VN (P-6m2), dissolved Au, rich limits set by the pure elements or spontaneous vacancies, ignoring other compounds
functional: DFT (r2SCAN)
remark: this method missed its lab check; this route is in doubt
equilibrium activation energy of diffusion by V vacancies, from its most stable site (V-rich): 6.81 eV
equilibrium activation energy of diffusion by N vacancies, from its most stable site (V-rich): 5.03 eV
equilibrium activation energy of diffusion by V vacancies, from its most stable site (N-rich): 4.10 eV
equilibrium activation energy of diffusion by N vacancies, from its most stable site (N-rich): 13.16 eV